Computed values

With HSE06-D3(BJ)//r2SCAN+rVV10, we obtain for the etch step *Ga + *PH2 + HBr(g) → *Ga-Br + PH3(g) (HBr turning PH2 into PH3; once the site has reacted with 2 HBr) on bare GaP(110) (1.25 nm² cell) (remark: not checked against measurements; a better way to the gas may need less; a higher saddle may lie on the way; the saddle covers only a later part of the step) an overall energy barrier, desorption included (largest energy rise from any state to any later state) of 1.31 eV.
Calculations on the reaction O-H* + MnCp2 → O-Mn(C5H5)* + CpH (first ligand exchange) on hydroxylated α-Al2O3 substrate, (0001) face, bridging OH site density 15.3 nm⁻² (surface cell area 1.37 nm²) with HSE06-D3(BJ)//r2SCAN+rVV10 (remark: r2SCAN+rVV10 missed its lab check on barriers; a higher saddle may lie on the way; a spin crossing wasn't calculated; the path ends above the lowest product, and the step's own rise may be far lower; the saddle covers only a later part of the step) yield an overall activation energy, largest rise from any state to a later one, with desorption included of 0.72 eV.
With ωB97M-V//r2SCAN+rVV10, we obtain for the reaction O-In(NMe2)2* + H2O → O-In(NMe2)(OH)* + HNMe2 (co-reactant's ligand exchange; following O-H* + In(NMe2)3 → O-In(NMe2)2* + HNMe2; the grafted In is bonded to one O and two OH of the surface) on hydroxylated (010) surface of β-Ga2O3 with terminal and bridging OH densities of 5.8 and 5.8 nm⁻², respectively (surface cell area 1.37 nm²) (remark: r2SCAN+rVV10 missed its lab check on barriers; a barrierless path may exist; a higher saddle may lie on the way; other bonds change too; the path ends above the lowest product, and the step's own rise may be far lower; the saddle covers only a later part of the step) an overall activation energy, largest rise from any state to a later one, with desorption included of 1.26 eV.
Calculations on the reaction Al-O-H* + Hf(NMe2)4 → Al-O-Hf(NMe2)3* + HNMe2 (next cycle's ligand exchange; following O-H* + AlMe3 → O-AlMe2* + CH4 and then O-AlMe2* + H2O → O-AlMe(OH)* + CH4 and then O-AlMe(OH)* + H2O → O-Al(OH)2* + CH4; the grafted Al is bonded to one O and one OH of the surface) on SiO2(101) surface (α-cristobalite) bearing 4.9 OH/nm² as single silanols (surface cell area 1.63 nm²) with ωB97M-V//r2SCAN+rVV10 (remark: r2SCAN+rVV10 missed its lab check on barriers; a barrierless path may exist; a higher saddle may lie on the way; a lower path may exist; other bonds change too; the path ends above the lowest product, and the step's own rise may be far lower; the starting surface has a lower form) yield an overall activation energy, largest rise from any state to a later one, with desorption included of 1.63 eV.
Calculations on inward diffusion of H at the Rh(100) surface (the most weakly bound atom of an adsorbed layer of 10.4 H atoms/nm² (6 per cell), with the others left on the surface, from its most stable site up to 2.15 Å deep to that 2.15 to 4.3 Å deep) with BEEF-vdW on rescaled rev-vdW-DF2 geometries (remark: not checked against measurements; the saddle leads to a state with another adatom moved) yield an overall classical barrier height (ZPE excluded) of 0.32 eV.
Calculations on inward diffusion of F at the Ti(0001) surface (1.9 F atoms/nm², from its most stable site on the surface to that up to 2.15 Å deep) with RPBE on rescaled rev-vdW-DF2 geometries (remark: not checked against measurements; magnetic, but relaxed without spin) yield an overall classical barrier height (ZPE excluded) of 2.90 eV.
Calculations on outward P diffusion at NbSi2(10-12) (Si-terminated) (1.0 P atoms/nm², from the most stable subsurface site within 2.15 Å of the surface to the most stable surface site) with BEEF-vdW on rescaled rev-vdW-DF2 geometries (remark: not checked against measurements; a host atom moved far off its site; metastable, as a structure with a displaced host atom lies over 1 eV lower; the saddle leads to a state with a displaced host atom) yield an overall classical barrier height (ZPE excluded) of 0.02 eV.
With rev-vdW-DF2//r2SCAN+rVV10, we obtain for the ligand transfer F* + PCl3 → Cl* + PFCl2, which hands Cl to a top Zn atom (originally bonded to 4 F and 1 O) on surface-fluorinated wurtzite ZnO(10-10), θ(F) = 11.9 nm⁻² (surface unit cell of 1.34 nm²) (remark: r2SCAN+rVV10 missed its lab check on barriers; a higher saddle may lie on the way; the barrier may be largely the molecule's release from another site; the product has a lower form; the surface is metastable, as it has a lower form) an overall energy barrier, desorption included (largest energy rise from any state to any later state) of 0.56 eV.
With r2SCAN+rVV10 on rescaled rev-vdW-DF2 geometries, we obtain for outward diffusion of F at the Nb(110) surface (1.6 F atoms/nm², from its most stable site 2.15 to 4.3 Å deep to that up to 2.15 Å deep) (remark: not checked against measurements) an overall classical barrier height (ZPE excluded) of 0.83 eV.
With HSE06-D3(BJ)//r2SCAN+rVV10, we obtain for the etch step (*N)2(*NH)SiF + HF(g) + NH3(g) → (*N)(*NH)SiF2 + *NH + NH3(g) (HF breaking the Si-N back bond (to *N), with NH3 as the proton's relay) on (0001) surface of β-Si3N4 terminated by F (6.0 nm⁻²) and NH (6.0 nm⁻²) (1.50 nm² supercell) (remark: r2SCAN+rVV10 missed its lab check on barriers; a better way to the gas may need less) an overall activation energy (maximum energy rise from any state to any later state, desorption included) of 1.33 eV.
With RPBE//r2SCAN+rVV10, we obtain for the etch step (*Ge)GeF3 + F(g) → *Ge• + GeF4(g) (F• breaking the last Ge-Ge back bond; once the site has reacted with 2 F2) on Ge(111), with one F on each top Ge atom (1.25 nm² cell) (remark: r2SCAN+rVV10 missed its lab check on barriers; an adsorbed atom starts beneath the surface; its electronic state is in doubt; no saddle was found; semilocal DFT tends to lower or remove radicals' barriers) an overall energy barrier, desorption included (largest energy rise from any state to any later state) of 0.00 eV.
With rev-vdW-DF2, we obtain for inward diffusion of Cl at the Si/Ti-terminated Ti5Si3(0001) surface (2.1 Cl atoms/nm², from its most stable site up to 2.15 Å deep to that 2.15 to 4.3 Å deep) (remark: not checked against measurements; run without spin, though it may be magnetic) an overall classical barrier height (ZPE excluded) of 2.99 eV, a zero-point energy correction to the barrier of -0.01 eV and a pre-exponential factor at 300 °C of 4.5e+12 s⁻¹.
Calculations on the etch step *Hf + *OH + HCl(g) → *Hf-Cl + H2O(g) (HCl turning OH into H2O; once the site has reacted with 1 HCl) on clean surface of amorphous HfO2 (surface unit cell of 1.19 nm²) with r2SCAN+rVV10 (remark: not checked against measurements; a barrierless path may exist; a higher saddle may lie on the way; one patch of a glass that a learned potential made) yield an overall energy barrier, desorption included (largest energy rise from any state to any later state) of 0.64 eV.
With RPBE on rescaled rev-vdW-DF2 geometries, we obtain for subsurface N migration toward the (111) surface of Mo (3 N adatoms per cell (5.8 nm⁻²), the most weakly bound one resurfacing from its preferred site at most 2.15 Å deep to its preferred surface site while the rest remain adsorbed) (remark: not checked against measurements) an overall classical barrier height (ZPE excluded) of 1.35 eV.